Simulation summary

Task: estimate the DFT-LDA result for an atomically thin sheet of hexagonal WAsBr (P6<sub>3</sub>mc) (1L) (remark: doubtful).
Answer: ionization potential 6.09 eV